Simulation summary

Formula	System	Theory	Remark	X-ray absorption cross-section σ at O K-edge peak 1 of 3 [Mb]	O K-edge absorption cross section at the 2nd of 3 peaks [Mb]	Oxygen K-edge X-ray absorption cross section at peak 3 of 3 [Mb]
a-InGaZnO4	O atom (neighbours Zn at 1.96 Å (which has 4 O), Zn at 2.03 Å (4 O), In at 2.19 Å (6 O), In at 2.23 Å (6 O); 2.58 Å from the defect) at an O vacancy (charge +2; the missing O was bonded to 1 Ga and 2 Zn; nearest metals Zn at 2.2 Å, Ga at 2.5 Å, Zn at 2.8 Å, Ga at 3.1 Å and Ga at 3.5 Å), spectral broadening 1 eV, measured ZnO peak used as the energy calibration standard	r2SCAN with half a core hole	not checked against measurements; a learned potential made the glass	1.40	0.77	0.72